Computed values

Calculations on the gas-phase dissociation AsH2(NEtMe) → AsH(NEtMe) + H with CCSD(T)//ωB97X-D3(BJ) (remark: not checked against measurements) yield a bond dissociation energy at 0 K of 2.84 eV.

Calculations on the gas-phase dissociation La(iPrCp)2 → La(iPrCp) + iPrCp with ωB97M-V//ωB97X-D3(BJ) (remark: not checked against measurements; a ground state's spin is unsure; spin-contaminated) yield a bond dissociation energy at 0 K of 4.28 eV.